With GGA-PBEsol, we obtain for a (100) slab of Ga2O3 (gallium sesquioxide) (slab thickness of about 12 Å) an ionization energy of 7.07 eV.

Calculations on the (001) surface of LaAsO3 (P21/m) (12.1 Å film) with GGA-PBE yield an ionization energy of 5.03 eV.

With GGA-PBE, we obtain for a sheet of Ge2IBr3 an ionization energy of 6.06 eV.

With GGA-PBEsol, we obtain for the (010) surface of Al2B3P5 (No. 8) (3.4 Å slab) an ionization energy of 5.69 eV.

Calculations on the (010) surface of Hf3SiO8 (No. 65) (9.9 Å slab) with PBE0@PBE yield an ionization energy of 8.74 eV.

With GGA-PBEsol, we obtain for the (11-20) surface of SrAlSnH (No. 156) (6.7 Å slab) an ionization energy of 3.73 eV.

Calculations on the (11-20) surface of In2Ga3As5 (No. 160) (8.2 Å slab) with GGA-PBE yield an ionization energy of 4.80 eV.

Calculations on the (010) surface of In2GaAlP4 (No. 8) (8.0 Å slab) with GGA-PBEsol yield an ionization energy of 5.42 eV.

With PBE+D4, we obtain for the (110) surface of SrCaSbI (No. 123) (16.5 Å slab) an ionization energy of 3.44 eV.

Calculations on the (11-20) surface of Li3AgPCl (R3m) (7.1 Å film) with WC yield an ionization energy of 4.41 eV.

With LDA, we obtain for a sheet of Mo3S4Se2 (Cm) (2 layers) (remark: doubtful) an ionization energy of 5.81 eV.

With GGA-PBEsol, we obtain for a nanosheet of SnSe2 (stannic selenide) an ionization energy of 5.98 eV.

Calculations on a (001) slab of SrH2 (strontium dihydride) (approximately 14 Å thick, with F on the outermost H sites) with r2SCAN+D4 yield an ionization energy of 4.31 eV.

With LDA, we obtain for the (100) surface of In3N2As (No. 44) (5.6 Å slab) an ionization energy of 5.10 eV.

With HSE06@PBE, we obtain for the (0001) surface of α-quartz silicon(IV) oxide (9.1 Å slab) an ionization energy of 9.73 eV. Experimentally, SiO2 (amorphous) has an ionisation energy of 9.4 eV.

Calculations on the (11-20) surface of Cs2O (dicesium oxide) (No. 166) (6.4 Å slab) with GGA-PBE yield an ionization energy of 2.26 eV.